Simulation summary

1. C<sub>2</sub>H<sub>2</sub> on clean Co(0001), molecularly adsorbed at 1.19 per nm²: RPBE shortest bond from adsorbate C to surface Co 2.02 Å